Task: estimate the SevenNet-0 (machine-learned potential) result for HfNbAu (space group P4/nmm).
Answer: V/N 19.1 A^3/atom

Task: estimate the DFT-PBEsol result for a (100) slab of IrB2 (iridium diboride) (space group Pmmn) (slab thickness = 7.8 Å).
Answer: WF 5.26 eV

Q: What does Hartree-Fock give for Al2SnI2Br4 (space group P1) (remark: doubtful: it includes the strain energy of another functional's geometry)?
A: The enthalpy of mixing ΔH_mix from the R3 end members Al2SnI6 and Al2SnBr6 is -7.657 meV/atom.

Task: estimate the DFT (LDA) result for the neutral point defect Va_Ag (site 3 of 3) in PtAg5 (space group P4/mmm) (24-atom cell, Pt-rich growth conditions) (remark: doubtful: it includes the strain energy of another functional's geometry).
Answer: defect formation energy 1.83 eV